DFT results

* the transition state of the gas-phase protolysis MoCp2Cl2 + HI → MoCpCl2I + CpH, singlet path, step 2 of 2: ωB97X-D3(BJ) Mo-C distance (bond that the reaction breaks) 2.20 Å, Mo-C Mayer bond order (bond that the reaction breaks) 2.36, H-I distance (bond that the reaction breaks) 2.64 Å, H-I Mayer bond order (bond that the reaction breaks) 0.08, Mo-I distance (bond that the reaction forms) 4.17 Å, Mo-I Mayer bond order (bond that the reaction forms) 0.15
* transition state of the gas-phase protolysis MoCp2Cl2 + N2H4 → Mo(NH2NH)CpCl2 + CpH, on the singlet surface: ωB97X-D3(BJ) Mo-C distance (breaking bond) 2.61 Å, Mo-C Mayer bond order (breaking bond) 0.81, H-N distance (breaking bond) 1.37 Å, H-N Mayer bond order (breaking bond) 0.32, Mo-N distance (forming bond) 2.09 Å, Mo-N Mayer bond order (forming bond) 1.41
* the transition state of the gas-phase reaction MoH2Cp2 + Si(OH)(NH2)3 → MoH2(OSi(NH2)3)Cp + CpH, singlet path; second reactant: a molecular model of a silanol on nitride; surface modeled: silicon nitride: ωB97X-D3(BJ) (remark: another of the model's groups binds in the highest saddle, which may lie too low) Mo-C distance (breaking bond) 2.77 Å, Mo-C Mayer bond order (breaking bond) 0.58, H-O Mayer bond order (breaking bond) 0.39
* transition state of the gas-phase ligand exchange MoH2(EtCp)2 + AlH3 → MoH3(EtCp) + AlH2(EtCp), step 1 of 2 on the singlet surface: ωB97X-D3(BJ) Mo-C distance (bond that the reaction breaks) 2.19 Å, Mo-C Mayer bond order (bond that the reaction breaks) 1.97, Al-H distance (bond that the reaction breaks) 1.61 Å, Al-H Mayer bond order (bond that the reaction breaks) 0.74, Mo-H distance (bond that the reaction forms) 2.29 Å, Mo-H Mayer bond order (bond that the reaction forms) 0.20